Simulation summary

With HISS, we obtain for oxygen vacancy with incorporated chlorine near the interface between amorphous HfO2 and the amorphous In2O3 beneath it (2.4 angstroms inside the In2O3 (amorphous) from interface 1) (remark: one site in one model; a metastable level in HSE06; includes a wider rearrangement of the stack; the same calculation in HSE06 missed its lab check) a transition level above valence band of amorphous In2O3 (+2/+1) of 1.11 eV.